Calculated properties

crystal & symmetry & system & theory & remark & average electron effective mass [m_0] \\
\hline
TiF$_{2}$Cl$_{2}$ & Cmmm & +0.5% biaxial strain in the (010) plane & r²SCAN+D3(BJ) & doubtful & 1.52 \\
GeCSe$_{4}$ & Cc & - & PW91 & - & 1.25 \\
Al$_{2}$GaInP$_{4}$ & Pm & +0.75% uniaxial strain along [010] & GGA-PBEsol & - & 0.27 \\
Zn$_{5}$Mg$_{3}$O$_{8}$ & P3m1 & +3% uniaxial strain along [1-100] & GGA-PBEsol & - & 0.24 \\